| formula | space group | case | method | remark | result |
|---|---|---|---|---|---|
| bixbyite In₂O₃ | - | defect pair of a H interstitial defect and an O interstitial, charge -1, C3 symmetry, local vibrational mode: the 5th highest of 5, in a phonon gap | r²SCAN | may lie within the host's longitudinal optical band | fractional contribution of the defect's oxygen atom to the kinetic energy of the mode 0.15; proportion of the vibrational mode's kinetic energy carried by an In neighbour 2.19 Å away from the O of the defect (greatest share of 3 such neighbours) 0.11; fraction of the mode's kinetic energy on an In atom 2.19 Å from the defect's O (2nd largest fraction among 3 such atoms) 0.10; fractional contribution to the mode's kinetic energy from the 3rd largest contributor of 3 indium atoms 2.19 Å from the defect's oxygen 0.10; fractional contribution to the kinetic energy of the mode from one oxygen atom located 2.42 Å from the defect oxygen 0.03 |
| 4H-SiC | P6₃mc, #186 | defect pair of a C antisite on the Si site and a C interstitial, 4H polytype, charge +2, Cs symmetry, local vibrational mode: the 4th highest of 5 | r²SCAN | may lie within the host's longitudinal optical band | fraction of the mode's kinetic energy on one C atom 1.46 Å from the defect C (larger fraction of 2 such atoms) 0.17; E_kin(atom)/E_kin(mode) for C at 1.46 Å from the defect C (smaller ratio of 2 such atoms) 0.16; fraction of the mode's kinetic energy on one of the two C atoms of the defect 0.15; fraction of the mode's kinetic energy on one C atom 1.47 Å from the defect C (larger fraction of 2 such atoms) 0.14; E_kin(atom)/E_kin(mode) for C at 1.47 Å from the defect C (smaller ratio of 2 such atoms) 0.14; fraction of the mode's kinetic energy on the other of the two defect C atoms 0.14 |
| zinc-blende GaAs | - | defect pair of a substitutional Be impurity at the Ga site and a H interstitial defect, charge 0, C3v symmetry, local vibrational mode: the 3rd highest of 4, a bend or wag of H across its bonds to As and Be, 2-fold degenerate | r²SCAN | less sure, as it changed much in a smaller cell | fractional contribution of the defect's hydrogen atom to the kinetic energy of the mode 0.83; fractional contribution to the kinetic energy of the mode from one arsenic atom located 1.53 Å from the defect hydrogen 0.05; fractional contribution of the defect's beryllium atom to the kinetic energy of the mode 0.03 |
| alpha-Al2O3 | R-3c | C on O's site, charge +2, C1 symmetry, local vibrational mode: the only one | r²SCAN | may lie within the host's longitudinal optical band | fractional contribution of the defect's carbon atom to the kinetic energy of the mode 0.65; fractional contribution to the kinetic energy of the mode from one oxygen atom located 1.54 Å from the defect carbon 0.09; fractional contribution to the kinetic energy of the mode from one aluminum atom located 2.01 Å from the defect carbon 0.07; fractional contribution to the kinetic energy of the mode from one oxygen atom located 1.60 Å from the defect carbon 0.05; angle of the mode eigenvector to the crystallographic c axis at the defect's carbon atom 27 deg |
| HfZrO4 | Pc | Sc on Hf's site next to interstitial H, polar orthorhombic phase, Hf and Zr in alternate (001) planes, charge +1, C1 symmetry, local vibrational mode: the highest of 3, mainly a stretch of O-H | r²SCAN | - | fractional contribution of the defect's hydrogen atom to the kinetic energy of the mode 0.94; fractional contribution to the kinetic energy of the mode from one oxygen atom located 0.98 Å from the defect hydrogen 0.06 |
| β-Ga2O3 | C2/m | Si on Ga's site next to interstitial H, charge 0, at a 4-fold site of Ga, C1 symmetry, local vibrational mode: the 2nd highest of 5 | r²SCAN | - | fractional contribution of the defect's hydrogen atom to the kinetic energy of the mode 0.97 |
| monoclinic HfO2 | P21/c | C on O's site next to interstitial H, charge +3, at a 3-fold site of O, C1 symmetry, local vibrational mode: the 4th highest of 5 | r²SCAN | - | fractional contribution of the defect's carbon atom to the kinetic energy of the mode 0.59; fractional contribution to the kinetic energy of the mode from one oxygen atom located 1.43 Å from the defect carbon 0.28; fractional contribution to the kinetic energy of the mode from one oxygen atom located 1.45 Å from the defect carbon 0.09 |
| InGaZnO₄ | P2/m, #10 | substitutional N impurity at the O site, Ga and Zn ordered in rows, charge +4, C1 symmetry, local vibrational mode: the 3rd highest of 3 found about its light atoms, mostly of atoms other than the defect's N | r²SCAN | further local modes may be missing | fractional contribution to the kinetic energy of the mode from one oxygen atom located 1.38 Å from the defect nitrogen 0.45; fractional contribution to the kinetic energy of the mode from one oxygen atom located 1.35 Å from the defect nitrogen 0.35; fractional contribution of the defect's nitrogen atom to the kinetic energy of the mode 0.05 |
| β-Si₃N₄ | - | defect pair of a substitutional C impurity at the N site and a substitutional C impurity at the Si site, charge -3, C1 symmetry, local vibrational mode: the 2nd highest of 2 found about its light atoms, in a phonon gap | r²SCAN | further local modes may be missing; may lie within the host's longitudinal optical band | fraction of the mode's kinetic energy on the other of the two defect C atoms 0.25; mode KE fraction on one nearby N 0.12; fraction of the mode's kinetic energy on one of the two C atoms of the defect 0.11; kinetic energy distribution (KED) fraction for one silicon atom 1.82 Å from the defect's carbon 0.11; fractional contribution to the kinetic energy of the mode from one nitrogen atom located 1.46 Å from the defect carbon 0.09; mode KE fraction on one nearby Si 0.07 |
| wurtzite GaN | - | N interstitial, charge -1, Cs symmetry, local vibrational mode: the 4th highest of 5, in a phonon gap | r²SCAN | - | fractional contribution of the defect's nitrogen atom to the kinetic energy of the mode 0.35; fractional contribution to the kinetic energy of the mode from one nitrogen atom located 1.45 Å from the defect nitrogen 0.18; mode KE fraction on one nearby N 0.10; squared amplitude of the normalised mass-weighted eigenvector on a Ga atom 1.84 Å from the defect N, larger of 2 such values 0.06; kinetic energy fraction of the mode localized on the smaller contributor of the 2 Ga neighbors at 1.84 Å from the defect N 0.06; mode KE fraction on one nearby Ga 0.06 |
| diamond cubic Si | Fd-3m | Pd on Si's site next to interstitial H, charge +1, Cs symmetry, local vibrational mode: the highest of 2, mainly a stretch of Pd-H | r²SCAN | - | fractional contribution of the defect's hydrogen atom to the kinetic energy of the mode 0.99; tilt of the defect H atom's oscillation direction away from ⟨111⟩ 9 deg |
| α-quartz SiO₂ | - | defect pair of a substitutional C impurity at the Si site and a Na interstitial defect, charge +1, C1 symmetry, local vibrational mode: the 2nd highest of 5, in a phonon gap | r²SCAN | - | fractional contribution of the defect's carbon atom to the kinetic energy of the mode 0.41; mode KE fraction on one nearby O 0.14; fractional contribution to the kinetic energy of the mode from one oxygen atom located 1.41 Å from the defect carbon 0.13; fractional contribution to the kinetic energy of the mode from one oxygen atom located 1.37 Å from the defect carbon 0.03; fractional contribution to the kinetic energy of the mode from one oxygen atom located 1.42 Å from the defect carbon 0.03; angle of the mode eigenvector to the crystallographic c axis at the defect's carbon atom 68 deg |
| monoclinic ZrO₂ | P2₁/c, #14 | defect pair of a substitutional C impurity at the O site and a substitutional Mg impurity at the Zr site, charge +4, at a 3-fold site of O, C1 symmetry, local vibrational mode: the 3rd highest of 3, mostly of atoms other than the defect's C | r²SCAN | - | fractional contribution to the kinetic energy of the mode from one oxygen atom located 1.31 Å from the defect carbon 0.39; fractional contribution to the kinetic energy of the mode from one oxygen atom located 1.27 Å from the defect carbon 0.29; fractional contribution to the kinetic energy of the mode from one oxygen atom located 1.26 Å from the defect carbon 0.29; fractional contribution of the defect's carbon atom to the kinetic energy of the mode 0.03 |
| hafnon (HfSiO₄) | - | defect pair of a substitutional N impurity at the O site and a H interstitial defect, charge +2, C1 symmetry, local vibrational mode: the 2nd highest of 4, a bend or wag of H across its bond to N | r²SCAN | - | fractional contribution of the defect's hydrogen atom to the kinetic energy of the mode 0.91; fractional contribution of the defect's nitrogen atom to the kinetic energy of the mode 0.04; fractional contribution to the kinetic energy of the mode from one oxygen atom located 1.51 Å from the defect nitrogen 0.04; angle of the mode eigenvector to the crystallographic c axis at the defect's hydrogen atom 68 deg |
| c-BN | - | defect pair of a B monovacancy and a H interstitial defect, charge 0, C3v symmetry, local vibrational mode: the only one, mainly a stretch of N-H | r²SCAN | - | fractional contribution of the defect's hydrogen atom to the kinetic energy of the mode 0.94; fractional contribution to the kinetic energy of the mode from one nitrogen atom located 1.02 Å from the defect hydrogen 0.06; tilt of the defect H atom's oscillation direction away from ⟨111⟩ 0 deg |
| CuAu-type In₀.₅Ga₀.₅As | - | H interstitial defect, In and Ga in alternate (001) planes (the real alloy is mostly random), charge +1, Cs symmetry, local vibrational mode: the 2nd highest of 3, a bend or wag of H across its bond to As | r²SCAN | less sure, as it changed much in a smaller cell | fractional contribution of the defect's hydrogen atom to the kinetic energy of the mode 0.95; fractional contribution to the kinetic energy of the mode from one arsenic atom located 1.54 Å from the defect hydrogen 0.02; angle of the mode eigenvector to the crystallographic c axis at the defect's hydrogen atom 39 deg |